First-principles data

Formula	Space group	Theory	Enthalpy of formation [eV atom⁻¹]
Pt₁₂Mn₃Sc	P4/mmm, #123	r²SCAN	-0.66
BiTlI₄	C2/c, #15	r²SCAN+rVV10	-0.55